triclinic ordered ScIn0.5Ga0.5O3 (P1), P1 chemical order, 57% hetero-pairs
functional: DFT (PBE)
remark: doubtful: the cells may differ in a second way, such as a distortion that only some of them made, so their differences needn't come from the stated change
energy relative to the Cm order with 29% unlike pairs: -9.908 meV/atom